Computed values

## borophosphosilicate glass with a 3:2:14 molar ratio of boron to phosphorus to silicon (model composition Si28B6P4O75), reaction P-O + HCl → P-Cl + H-O of one molecule with one P-O bond, one representative 1.56 Å P–O bond in a 147° P–O–Si linkage, with 4 O ligands on the attacked P and 1 P and 1 Si on the leaving O
PBE0-D3(BJ) on r2SCAN+rVV10 geometries results
remark: the same calculation in r2SCAN+rVV10 missed its lab check on reaction energies; the glass is a bond-switching model
reaction energy (from the free gas and the empty glass, negative if favourable): 0.45 eV

## hydroxylated α-Al2O3(0001) surface with 5.1 nm⁻² terminal and 5.1 nm⁻² bridging OH, reaction O-H* + MgCp2 → O-Mg(C5H5)* + CpH (first ligand exchange), in-plane supercell area of 1.37 nm²
r2SCAN+rVV10 results
remark: not checked against measurements
reaction energy (from the separated reactants to the separated products, at the best site found): -1.85 eV